DFT results

Crystal	Symmetry	System	lab value	Theory	Remark	Calculated band gap [eV]
MgPb2S2Se	P3m1	on the lattice of Pb2CdS2Se	-	HSE	-	1.16
gadolinium monobismuthide	Fm-3m	+1.6% biaxial strain in the (111) plane	-	DFT-LDA	-	0.00
barium silicide	P6/mmm	-	BaSi2 (phase not stated): band gap 1.3 eV (approximate value)	SCAN	-	0.00
Cd5PbS3Se3	Cm	+1.5% shear strain between [100] and [010]	-	HSE06@PBE	-	1.51
GaBiO3	R3c	-2.25% biaxial strain in the (0001) plane, other dimensions held	-	DFT-LDA	-	2.98
ordered Mg0.4Zn0.6O	Imm2	-0.5% biaxial strain in the (010) plane	Mg0.4Zn0.6O (alloy, wurtzite, P63mc): optical gap 4.35 eV (film, 298 K, approximate, excitonic absorption edge, barrier layers, optical transmittance)	GGA-PBEsol	-	1.35
ordered In0.5Ga0.5Sb	P3m1	+4.5% shear strain between [11-20] and [1-100]	unstrained In0.5Ga0.5Sb (alloy, F-43m): band gap 0.43 eV	HSE	doubtful: the step to a band edge, which was taken from another method's bands, may not hold here	0.00
ordered Ga0.5Al0.5BSb2	Pmm2	-	-	DFT-LDA	-	0.00
Hf3CdO4H6	Fm-3m	at 12 GPa	-	PBE0@PBE	-	4.31
NaGaP2S7	C2	-	-	GGA-PBEsol	-	1.89
ordered In0.25Ga0.75P	R3m	-	-	GW (G₀W₀@PBE)	-	1.91
B1 silver monochloride	-	-1.5% uniaxial strain along [001]	unstrained AgCl (rock-salt, Fm-3m): band gap 3.2 eV (300 K, indirect)	GGA-PBE	-	0.85
CoPdNiSi6	Imm2	-	-	PBEsol+SOC	-	0.00
ordered Hf0.5Zr0.5SnSe4	C2	-	-	r²SCAN	-	1.17
PbB2SiO6	R-3	on the lattice of PbB2GeO6	-	HSE06@PBE	-	5.78
orthorhombic strontium tin oxide	Pnma	+1% uniaxial strain along [010]	unstrained SrSnO3 (orthorhombic perovskite, Pnma): band gap 4.27 eV (indirect)	r²SCAN	-	2.26